Computed values

Task: estimate the PBEsol on rescaled r²SCAN geometries result for S trapped at a vacancy of W in tungsten mononitride (WN) (space group Pm-3m) (S with 3 W and 3 N neighbors, host N shifted to off-lattice positions) (remark: not checked against measurements; the lowest interstitial has a host atom off its site, which may take a high barrier to reach; in the undisturbed crystal it would dissolve less, bind to vacancies more strongly and perhaps move faster).
Answer: E<sub>b</sub> of interstitial S to the vacancy (no ZPE, E<sub>b</sub> > 0 for attraction) 3.68 eV and E<sub>b</sub>(S–vacancy) for interstitial S (positive = bound, incl. r²SCAN ZPE) 3.68 eV